First-principles data

| formula | system | method | remark | effective correlation energy U_eff at q = 0 [eV] |
|---|---|---|---|---|
| amorphous SiN$_{1.333}$ | Se$_\text{N}$, site-averaged | DFT-HSE06 | this method failed its lab check in oxides; a learned potential made the glass; only 3 of 6 sites gave a value | -0.39 |